First-principles data

Hf₂TiC₃ in #164, neutral interstitial oxygen atom, 24-atom cell
functional: GGA-PBEsol
density of states within about 0.4 eV of the Fermi level: 0.166 states/eV per atom

In2BAlSb4 in Pm
functional: GGA-PBE
density of states within about 0.4 eV of the Fermi level: 0.136 states/eV per atom

CaN₂ (calcium diazenide) in #139
functional: LDA
density of states within about 0.4 eV of the Fermi level: 0.462 states/eV per atom

RuNiAgAl₂ in #107, iridium dopant on a ruthenium site, 1 in 5
functional: GGA-PBE
density of states within about 0.4 eV of the Fermi level: 0.449 states/eV per atom

gamma-brass Au₅Cd₈, silver dopant on a gold site (13-fold site), 1 in 10
functional: r²SCAN
remark: doubtful
density of states within about 0.4 eV of the Fermi level: 0.206 states/eV per atom

ordered Zr₀.₂₅Ti₀.₇₅Si in #6
functional: GGA-PBEsol
density of states within about 0.4 eV of the Fermi level: 0.389 states/eV per atom

ScCu₂ in #139
functional: GGA-PBE
density of states within about 0.4 eV of the Fermi level: 0.405 states/eV per atom

CaMgGe2Si2 in R3m, Bi substituting for Ge (site 2 of 2), 1 in 8
functional: LDA
density of states within about 0.4 eV of the Fermi level: 0.298 states/eV per atom

AlBSb₂ in #160, germanium dopant on a boron site, 1 in 7
functional: revTPSS
density of states within about 0.4 eV of the Fermi level: 0.131 states/eV per atom

rutile chromium dioxide, scandium dopant on a chromium site, 1 in 8
functional: r²SCAN
density of states within about 0.4 eV of the Fermi level: 0.307 states/eV per atom
spin polarisation near the Fermi level: 99.96 %
net spin moment of the cell: 13 μB
largest spin moment on one atom: 2.278 μB

Fe (iron) in #139, under -1% of biaxial strain in the (001) plane
functional: GGA-PBE
density of states within about 0.4 eV of the Fermi level: 1.216 states/eV per atom
largest spin moment on one atom: 1.585 μB
measured: unstrained Fe (γ (fcc), Fm-3m): ordered moment = 0.7 μB (for Fe, approximate, metastable γ-Fe at low temperature)

TiNbW₂S₄Se₄ in #187, antimony dopant on a selenium site (site 1 of 2), 6.25% Sb
functional: GFN1-xTB (tight binding)
density of states within about 0.4 eV of the Fermi level: 0.640 states/eV per atom

TaNbCN in #156, zirconium dopant on a niobium site, 11.1% Zr
functional: LAK
density of states within about 0.4 eV of the Fermi level: 0.376 states/eV per atom

δ-titanium hydride in #225
functional: GGA-PBEsol
remark: doubtful: the average over energy may be far from the value at the Fermi level itself, and can even change the other way
density of states within about 0.4 eV of the Fermi level: 0.471 states/eV per atom

SrCo₂As₂ in #139
functional: GGA-PBE
density of states within about 0.4 eV of the Fermi level: 0.728 states/eV per atom
spin polarisation near the Fermi level: 15.83 %
largest spin moment on one atom: 0.532 μB

Ca₄In₂N in #141
functional: PBE+D3
density of states within about 0.4 eV of the Fermi level: 0.304 states/eV per atom